Calculated properties

When a neutral Hf(Ni) center in HfNiPt2Si4 in Pm (simulation box of 32 atoms) is calculated with GGA-PBEsol, the DOS near EF (about ±0.4 eV) is 0.401 states/eV per atom.
When Pt5Zn3 in Cmmm is calculated with GGA-PBEsol, the DOS near EF (about ±0.4 eV) is 0.508 states/eV per atom, the G_Hill is 75.94 GPa, the E_VRH is 204.6 GPa and the Hill-averaged Poisson ratio is 0.347.
When Cu6In2SbSn in Pmm2 is calculated with OFR2, the DOS near EF (about ±0.4 eV) is 0.308 states/eV per atom.
When Cs substituting for Ba in Ba2SrAu in P4/mmm (1 in 16) is calculated with AM05, the DOS near EF (about ±0.4 eV) is 1.067 states/eV per atom.
We ran HSEsol on Pd12W in Im-3 and found that its DOS near EF (about ±0.4 eV) is 0.710 states/eV per atom.
We ran r2SCAN+D3(BJ) on ordered ZrPdCuGa0.5Al0.5 in P-4m2 and found that its DOS near EF (about ±0.4 eV) is 0.382 states/eV per atom.
We ran HISS on a Co(Rh) center (site 2 of 2) in RhRu3 in P-6m2 (doped with 16.7% cobalt) (remark: doubtful: the cell isn't fully relaxed) and found that its DOS near EF (about ±0.4 eV) is 0.597 states/eV per atom, its spin polarisation in the vicinity of the Fermi level is -1.60 %, its total spin moment per cell is 0.668 μ_B and its maximum spin magnetic moment on a single atom is 2.309 μ_B.
When CaZn3Ga in Fmm2 is calculated with r²SCAN, the DOS near EF (about ±0.4 eV) is 0.390 states/eV per atom.
We ran r²SCAN on a neutral Al vacancy (8-fold site) in Rh3CoAl4 in P4/mmm (32-atom cell) and found that its DOS near EF (about ±0.4 eV) is 0.240 states/eV per atom, its spin polarisation in the vicinity of the Fermi level is 6.34 %, its total spin moment per cell is 1.444 μ_B and its maximum spin magnetic moment on a single atom is 0.667 μ_B.
When Ge2LaMnPd in I-4m2 is calculated with BEEF-vdW, the DOS near EF (about ±0.4 eV) is 0.524 states/eV per atom, the spin polarisation in the vicinity of the Fermi level is -4.53 % and the maximum spin magnetic moment on a single atom is 3.561 μ_B.
When a Si(Ga) center in Ga2LaPdRh in I-4m2 (1 out of 10) is calculated with r2SCAN+SOC, the DOS near EF (about ±0.4 eV) is 0.595 states/eV per atom.
We ran LDA on a neutral V(Mo) center (site 4 of 4) in Mo13Nb3 in Pm-3m (simulation box of 32 atoms) (remark: doubtful) and found that its DOS near EF (about ±0.4 eV) is 0.646 states/eV per atom.
When Hf4InN3 in P6_3/mmc is calculated with r2SCAN+SOC, the DOS near EF (about ±0.4 eV) is 0.229 states/eV per atom.
When a neutral Zn(i) center in GaZnZr4 in I422 (simulation box of 24 atoms) is calculated with GGA-PBEsol, the DOS near EF (about ±0.4 eV) is 0.890 states/eV per atom.
We ran HSE on an Ag(Co) center in AlCo2Si2 in P-3m1 (1 out of 12) and found that its DOS near EF (about ±0.4 eV) is 0.184 states/eV per atom.
We ran r²SCAN on a neutral V(As) center (site 1 of 3) in As5In7Sb2 in Immm (simulation box of 28 atoms) and found that its DOS near EF (about ±0.4 eV) is 0.390 states/eV per atom.
We ran BEEF-vdW on a Nb(Ru) center in B3Ru2 in P6_3/mmc (1 out of 16) and found that its DOS near EF (about ±0.4 eV) is 0.240 states/eV per atom.
When an I(S) center (site 2 of 2) in Ge2PS3Sc6 in P-1 (1 out of 9) is calculated with HISS, the DOS near EF (about ±0.4 eV) is 0.203 states/eV per atom.
When Cd substituting for Pt in L11 PtCu in R-3m (6.25% Cd) is calculated with r2SCAN+SOC, the DOS near EF (about ±0.4 eV) is 0.456 states/eV per atom.
We ran HSE on Al4CoNi3 in Pmmm and found that its DOS near EF (about ±0.4 eV) is 0.298 states/eV per atom.
We ran LDA on a neutral Ca-on-In antisite (10-fold site) in CaCu4In8 in C2/m (26-atom cell) and found that its DOS near EF (about ±0.4 eV) is 0.342 states/eV per atom.
We ran MS-B86bl on Pd3PtZn2 in P4/mmm and found that its DOS near EF (about ±0.4 eV) is 0.663 states/eV per atom.
When a neutral V(O) center (site 1 of 2) in AgO6Sr5 in C2/m (simulation box of 36 atoms) is calculated with HSE, the DOS near EF (about ±0.4 eV) is 0.266 states/eV per atom.
We ran BEEF-vdW on Ga substituting for Ge (9-fold site) in Ta10Ge5Si in I422 (20% Ga) and found that its DOS near EF (about ±0.4 eV) is 0.318 states/eV per atom.
When Ag4Mn3Te8 in R-3m is calculated with r²SCAN, the DOS near EF (about ±0.4 eV) is 0.491 states/eV per atom, the spin polarisation in the vicinity of the Fermi level is 43.80 % and the maximum spin magnetic moment on a single atom is 4.069 μ_B.
We ran HSE on N2V3 in R-3c and found that its DOS near EF (about ±0.4 eV) is 0.469 states/eV per atom.
We ran WC on a Ge(Al) center (site 2 of 5) in Al7Co in P2/m (doped with 3.57% germanium) and found that its DOS near EF (about ±0.4 eV) is 0.453 states/eV per atom.
We ran r²SCAN on a neutral Ti(La) center in FeLaO6Ti2 in R3 (simulation box of 40 atoms) and found that its DOS near EF (about ±0.4 eV) is 0.316 states/eV per atom, its spin polarisation in the vicinity of the Fermi level is -73.45 %, its total spin moment per cell is 13 μ_B and its maximum spin magnetic moment on a single atom is 3.661 μ_B.
When a Pt(Pd) center in In3Pd2 in P-3m1 (1 out of 12) is calculated with SG4, the DOS near EF (about ±0.4 eV) is 0.282 states/eV per atom.
When a neutral V(Cu) center in Cu4LaPt in F-43m (simulation box of 24 atoms) is calculated with r2SCAN+SOC, the DOS near EF (about ±0.4 eV) is 0.439 states/eV per atom.
We ran GGA-PBEsol on ordered Sr0.375Ca0.625 in Cmmm and found that its DOS near EF (about ±0.4 eV) is 1.274 states/eV per atom, its G_Hill is 7.40 GPa, its E_VRH is 19.13 GPa and its Hill-averaged Poisson ratio is 0.292.
We ran r²SCAN on a Re(W) center (site 1 of 2) in Si10TaW4 in I4/mmm (doped with 12.5% rhenium) and found that its DOS near EF (about ±0.4 eV) is 0.150 states/eV per atom.